Simulation summary

crystal & symmetry & system & functional & remark & result \\
\hline
β-Si3N4 & - & interstitial hydrogen, charge -1, no free-carrier scattering, averaged over directions & r2SCAN + T-matrix and Boltzmann transport & this method missed its lab check on dopants that give free carriers; the defect's scattering is probably a little low; this method makes the pure crystal's conductivity far too high & lattice thermal conductivity at room temperature for a defect concentration of 1 × 10¹⁷ cm⁻³ 205 W m⁻¹ K⁻¹; 300 K lattice thermal conductivity at a defect density of 1E18 cm-3 204 W m⁻¹ K⁻¹; lattice thermal conductivity (LTC) with 1 × 10^19 defects/cm^3 at room temperature 194 W m⁻¹ K⁻¹; κ_L at room temperature with 1 × 10²⁰ defects/cm³ 142 W m⁻¹ K⁻¹; phonon thermal conductivity at room temperature and a defect density of 1 × 10²¹ cm⁻³ 64.4 W m⁻¹ K⁻¹ \\
diamond-cubic Ge & Fd-3m & beryllium substitutional, charge -2, no free-carrier scattering, 1e20 defects/cm³ & r2SCAN + T-matrix and Boltzmann transport & this method missed its lab check on dopants that give free carriers & κ_L (300 K, boundary MFP 20 nm) 7.35 W m⁻¹ K⁻¹; κ_L (300 K, boundary MFP 100 nm) 15.2 W m⁻¹ K⁻¹; κ_L (300 K, boundary MFP 1000 nm) 27.4 W m⁻¹ K⁻¹ \\
zinc-blende InP & F-43m & Cd on In's site, charge -1, no free-carrier scattering & r2SCAN + T-matrix and Boltzmann transport & this method missed its lab check on dopants that give free carriers; the defect's scattering is probably a little low & lattice thermal conductivity at room temperature for a defect concentration of 1 × 10¹⁷ cm⁻³ 64.2 W m⁻¹ K⁻¹; 300 K lattice thermal conductivity at a defect density of 1E18 cm-3 63.8 W m⁻¹ K⁻¹; lattice thermal conductivity (LTC) with 1 × 10^19 defects/cm^3 at room temperature 60.5 W m⁻¹ K⁻¹; κ_L at room temperature with 1 × 10²⁰ defects/cm³ 44.5 W m⁻¹ K⁻¹; phonon thermal conductivity at room temperature and a defect density of 1 × 10²¹ cm⁻³ 23.2 W m⁻¹ K⁻¹ \\
3C-SiC & - & substitutional germanium impurity at the carbon site, charge +2, 2 unpaired electrons, no free-carrier scattering, 1e20 defects/cm³ & PBEsol (partly with r2SCAN force constants) + T-matrix and Boltzmann transport & the same calculation in r2SCAN missed its lab check on dopants that give free carriers; leaves out scattering by the defect's spin or reorientation; may not be converged in the phonon mesh; rough, as its electronic state depends on the k-points & lattice thermal conductivity κ_L at room temperature in the mass-only approximation for defect scattering 221 W m⁻¹ K⁻¹ \\
wurtzite GaN & P63mc & substitutional fluorine impurity at the nitrogen site, charge +2, no free-carrier scattering, 1e20 defects/cm³, averaged over directions & PBEsol (partly with r2SCAN force constants) + T-matrix and Boltzmann transport & the same calculation in r2SCAN missed its lab check on dopants that give free carriers & lattice thermal conductivity κ_L at room temperature in the mass-only approximation for defect scattering 224 W m⁻¹ K⁻¹ \\
alpha-Al2O3 & - & substitutional arsenic impurity at the aluminum site, charge -2, As relaxed off the site, no free-carrier scattering, averaged over directions & PBEsol (partly with r2SCAN force constants) + T-matrix and Boltzmann transport & the same calculation in r2SCAN missed its lab check on dopants that give free carriers; the defect's scattering is probably a little low & lattice thermal conductivity at room temperature for a defect concentration of 1 × 10¹⁷ cm⁻³ 36.4 W m⁻¹ K⁻¹; 300 K lattice thermal conductivity at a defect density of 1E18 cm-3 36.1 W m⁻¹ K⁻¹; lattice thermal conductivity (LTC) with 1 × 10^19 defects/cm^3 at room temperature 33.8 W m⁻¹ K⁻¹; κ_L at room temperature with 1 × 10²⁰ defects/cm³ 23.6 W m⁻¹ K⁻¹; phonon thermal conductivity at room temperature and a defect density of 1 × 10²¹ cm⁻³ 10.5 W m⁻¹ K⁻¹ \\
cubic diamond (C) & - & interstitial silicon, charge -1, 1 unpaired electron, no free-carrier scattering, 1e20 defects/cm³ & PBEsol (partly with r2SCAN force constants) + T-matrix and Boltzmann transport & the same calculation in r2SCAN missed its lab check on dopants that give free carriers; leaves out scattering by the defect's spin or reorientation; from a small supercell, whose images affect the defect strongly & lattice thermal conductivity at room temperature with defect scattering from force-constant changes only (defect mass neglected) 575 W m⁻¹ K⁻¹ \\
zinc-blende BAs & - & As vacancy, charge +1, no free-carrier scattering, 1e20 defects/cm³ & HSE06 (partly with r2SCAN force constants) + T-matrix and Boltzmann transport & the same calculation in r2SCAN missed its lab check on dopants that give free carriers; from a small supercell, whose images affect the defect strongly; a lower structure may have been missed; this charge state may not be the stable one & κ_L (300 K, boundary MFP 20 nm) 15.5 W m⁻¹ K⁻¹; κ_L (300 K, boundary MFP 100 nm) 31.7 W m⁻¹ K⁻¹; κ_L (300 K, boundary MFP 1000 nm) 50.7 W m⁻¹ K⁻¹ \\
wurtzite AlN & P63mc & interstitial manganese, charge +1, no free-carrier scattering, averaged over directions & r2SCAN + T-matrix and Boltzmann transport & this method missed its lab check on dopants that give free carriers; the defect's scattering is probably a little low & lattice thermal conductivity at room temperature for a defect concentration of 1 × 10¹⁷ cm⁻³ 344 W m⁻¹ K⁻¹; 300 K lattice thermal conductivity at a defect density of 1E18 cm-3 340 W m⁻¹ K⁻¹; lattice thermal conductivity (LTC) with 1 × 10^19 defects/cm^3 at room temperature 310 W m⁻¹ K⁻¹; κ_L at room temperature with 1 × 10²⁰ defects/cm³ 183 W m⁻¹ K⁻¹; phonon thermal conductivity at room temperature and a defect density of 1 × 10²¹ cm⁻³ 60.5 W m⁻¹ K⁻¹ \\
ZnInGaO4 & R3m & Ta on In's site, ordered model, charge +2, no free-carrier scattering, 1e20 defects/cm³, averaged over directions & HSE06 (partly with r2SCAN force constants) + T-matrix and Boltzmann transport & the same calculation in r2SCAN missed its lab check on dopants that give free carriers; the real, disordered material conducts heat much less well & lattice thermal conductivity κ_L at room temperature in the mass-only approximation for defect scattering 23.5 W m⁻¹ K⁻¹ \\
diamond cubic Si & Fd-3m & oxygen substitutional, charge -1, 1 unpaired electron, O relaxed off the site, like an interstitial beside a vacancy, no free-carrier scattering, 1e20 defects/cm³ & HSE06 (partly with r2SCAN force constants) + T-matrix and Boltzmann transport & the same calculation in r2SCAN missed its lab check on dopants that give free carriers; leaves out scattering by the defect's spin or reorientation; from a small supercell, whose images affect the defect strongly & κ_L (300 K, boundary MFP 20 nm) 11.9 W m⁻¹ K⁻¹; κ_L (300 K, boundary MFP 100 nm) 20.0 W m⁻¹ K⁻¹; κ_L (300 K, boundary MFP 1000 nm) 30.0 W m⁻¹ K⁻¹ \\
zinc-blende GaP & F-43m & Al on Ga's site, neutral, 1e20 defects/cm³ & r2SCAN + T-matrix and Boltzmann transport & this method missed its lab check & lattice thermal conductivity κ_L at room temperature in the mass-only approximation for defect scattering 78.3 W m⁻¹ K⁻¹; lattice thermal conductivity at room temperature with defect scattering from force-constant changes only 102 W m⁻¹ K⁻¹ \\
AlSb & F-43m & substitutional gallium impurity at the aluminum site, neutral & r2SCAN + T-matrix and Boltzmann transport & this method missed its lab check & lattice thermal conductivity at room temperature for a defect concentration of 1 × 10¹⁷ cm⁻³ 62.8 W m⁻¹ K⁻¹; 300 K lattice thermal conductivity at a defect density of 1E18 cm-3 62.5 W m⁻¹ K⁻¹; lattice thermal conductivity (LTC) with 1 × 10^19 defects/cm^3 at room temperature 60.0 W m⁻¹ K⁻¹; κ_L at room temperature with 1 × 10²⁰ defects/cm³ 45.4 W m⁻¹ K⁻¹; phonon thermal conductivity at room temperature and a defect density of 1 × 10²¹ cm⁻³ 21.8 W m⁻¹ K⁻¹ \\
rutile SnO2 & P42/mnm & substitutional boron impurity at the tin site, charge -1, B relaxed off the site, like an interstitial beside a vacancy, no free-carrier scattering, averaged over directions & PBEsol (partly with r2SCAN force constants) + T-matrix and Boltzmann transport & the same calculation in r2SCAN missed its lab check on dopants that give free carriers; the defect's scattering is probably a little low & lattice thermal conductivity at room temperature for a defect concentration of 1 × 10¹⁷ cm⁻³ 38.3 W m⁻¹ K⁻¹; 300 K lattice thermal conductivity at a defect density of 1E18 cm-3 38.0 W m⁻¹ K⁻¹; lattice thermal conductivity (LTC) with 1 × 10^19 defects/cm^3 at room temperature 35.1 W m⁻¹ K⁻¹; κ_L at room temperature with 1 × 10²⁰ defects/cm³ 22.8 W m⁻¹ K⁻¹; phonon thermal conductivity at room temperature and a defect density of 1 × 10²¹ cm⁻³ 9.21 W m⁻¹ K⁻¹ \\
MgO & Fm-3m & Be on Mg's site, neutral, Be relaxed off the site, 1e20 defects/cm³ & r2SCAN + T-matrix and Boltzmann transport & this method missed its lab check & κ_L (300 K, boundary MFP 20 nm) 16.8 W m⁻¹ K⁻¹; κ_L (300 K, boundary MFP 100 nm) 26.3 W m⁻¹ K⁻¹; κ_L (300 K, boundary MFP 1000 nm) 35.4 W m⁻¹ K⁻¹ \\
zinc-blende GeSi & - & substitutional nickel impurity at the germanium site, ordered model, neutral, 1e20 defects/cm³ & PBEsol (partly with r2SCAN force constants) + T-matrix and Boltzmann transport & the same calculation in r2SCAN missed its lab check; rough, as its electronic state depends on the k-points; the real, disordered material conducts heat much less well; the force constants are rough & κ_L (300 K, boundary MFP 20 nm) 6.58 W m⁻¹ K⁻¹; κ_L (300 K, boundary MFP 100 nm) 11.9 W m⁻¹ K⁻¹; κ_L (300 K, boundary MFP 1000 nm) 16.9 W m⁻¹ K⁻¹ \\
BN & F-43m & Si on B's site, charge +1, no free-carrier scattering & HSE06 (partly with r2SCAN force constants) + T-matrix and Boltzmann transport & the same calculation in r2SCAN missed its lab check on dopants that give free carriers; the defect's scattering is probably a little low & lattice thermal conductivity at room temperature for a defect concentration of 1 × 10¹⁷ cm⁻³ 904 W m⁻¹ K⁻¹; 300 K lattice thermal conductivity at a defect density of 1E18 cm-3 893 W m⁻¹ K⁻¹; lattice thermal conductivity (LTC) with 1 × 10^19 defects/cm^3 at room temperature 813 W m⁻¹ K⁻¹; κ_L at room temperature with 1 × 10²⁰ defects/cm³ 550 W m⁻¹ K⁻¹; phonon thermal conductivity at room temperature and a defect density of 1 × 10²¹ cm⁻³ 257 W m⁻¹ K⁻¹ \\
zinc-blende GaAs & - & substitutional nickel impurity at the gallium site, charge -1, 2 unpaired electrons, no free-carrier scattering, 1e20 defects/cm³ & r2SCAN + T-matrix and Boltzmann transport & this method missed its lab check on dopants that give free carriers; the defect's scattering is probably a little low; leaves out scattering by the defect's spin or reorientation & κ_L (300 K, boundary MFP 20 nm) 5.83 W m⁻¹ K⁻¹; κ_L (300 K, boundary MFP 100 nm) 10.9 W m⁻¹ K⁻¹; κ_L (300 K, boundary MFP 1000 nm) 16.2 W m⁻¹ K⁻¹ \\
monoclinic HfO2 & P21/c & Sc on Hf's site, charge -1, no free-carrier scattering, 1e20 defects/cm³, averaged over directions & PBEsol (partly with r2SCAN force constants) + T-matrix and Boltzmann transport & the same calculation in r2SCAN missed its lab check on dopants that give free carriers; the host's anharmonic force constants fit less well than usual & lattice thermal conductivity κ_L at room temperature in the mass-only approximation for defect scattering 12.4 W m⁻¹ K⁻¹ \\
zinc-blende InAs & - & substitutional antimony impurity at the arsenic site, neutral, 1e20 defects/cm³ & PBEsol (partly with r2SCAN force constants) + T-matrix and Boltzmann transport & the same calculation in r2SCAN missed its lab check; the host's gap nearly or wholly closes in this functional & lattice thermal conductivity κ_L at room temperature in the mass-only approximation for defect scattering 18.9 W m⁻¹ K⁻¹; lattice thermal conductivity at room temperature with defect scattering from force-constant changes only 19.0 W m⁻¹ K⁻¹ \\
alpha-Ga2O3 & R-3c & substitutional hydrogen impurity at the oxygen site, charge +1, no free-carrier scattering, 1e20 defects/cm³ & PBEsol (partly with r2SCAN force constants) + T-matrix and Boltzmann transport & the same calculation in r2SCAN missed its lab check on dopants that give free carriers; the defect's scattering is probably a little low & phonon thermal conductivity normal to the c-axis at room temperature 14.1 W m⁻¹ K⁻¹; lattice contribution to the thermal conductivity in the c direction at room temperature 14.6 W m⁻¹ K⁻¹ \\
zinc-blende AlAs & F-43m & substitutional ruthenium impurity at the aluminum site, charge +1, no free-carrier scattering, 1e20 defects/cm³ & PBEsol (partly with r2SCAN force constants) + T-matrix and Boltzmann transport & the same calculation in r2SCAN missed its lab check on dopants that give free carriers; the defect's scattering is probably a little low & lattice thermal conductivity at room temperature with defect scattering from force-constant changes only 53.7 W m⁻¹ K⁻¹ \\
wurtzite ZnO & - & interstitial lithium, charge +1, no free-carrier scattering, 1e20 defects/cm³, averaged over directions & r2SCAN + T-matrix and Boltzmann transport & this method missed its lab check on dopants that give free carriers; the defect's scattering is probably a little low & lattice thermal conductivity at room temperature with defect scattering from force-constant changes only (defect mass neglected) 37.1 W m⁻¹ K⁻¹ \\
wurtzite BeO & P63mc & B on Be's site, charge +1, no free-carrier scattering, 1e20 defects/cm³, averaged over directions & HSE06 (partly with r2SCAN force constants) + T-matrix and Boltzmann transport & the same calculation in r2SCAN missed its lab check on dopants that give free carriers; the defect's scattering is probably a little low & lattice thermal conductivity at room temperature with defect scattering from force-constant changes only 276 W m⁻¹ K⁻¹ \\